formula	case	functional	remark	result
gaseous PH(OH)	name: hydrido(hydroxo)phosphorus	binary-encounter-Bethe (BEB) theory on Hartree-Fock orbitals with an ωB97M-V threshold	not checked against measurements	electron-impact ionisation rate coefficient for Maxwellian electrons at kT = 2 eV 2.7e-16 m³/s; electron-impact ionisation rate coefficient for Maxwellian electrons at kT = 3 eV 1.7e-15 m³/s; electron-impact ionisation rate coefficient for Maxwellian electrons at kT = 5 eV 9.2e-15 m³/s; electron-impact ionisation rate coefficient for Maxwellian electrons at kT = 10 eV 4.2e-14 m³/s
wz-AlN with La on 16.7% of all cation sites, added plane by plane to adjacent (0001) layers	stress-free, Al40La8N48 cell, uniform polarization reversal through the layered hexagonal structure	DFT-LDA	not checked against measurements	energy barrier to polarisation reversal, ΔEb 344.4 meV per formula unit; reaction energy of polarization switching, E_final − E_initial, without dopant rearrangement 0.1 meV per formula unit; Ps = ΔP/2 along the c axis 121.8 μC cm⁻²